| compound | functional | remark | result |
|---|---|---|---|
| gas-phase ligand exchange Ni(CH2CHCH2)Cp + SiH2Cl2 → NiCpCl + SiH2ClCH2CHCH2 | CCSD(T)//ωB97X-D3(BJ) | not checked against measurements; a large T1 diagnostic | ΔHr(T = 298 K) 67.7 kJ/mol |
| the reaction C2H6* → 2 CH3* on Al-terminated Al3Ta(110) | harmonic transition-state theory on RPBE//rev-vdW-DF2 | - | log10(kf/s⁻¹) at 200 °C -17.2; log10(kf/s⁻¹) at 300 °C -12.2; log10(kf/s⁻¹) at 400 °C -8.6; log10(k_rev/s⁻¹) at 300 °C, per site at unit coverages -11.2; log10 of the reactive uptake coefficient per gas-surface collision at T = 300 °C -26.9 |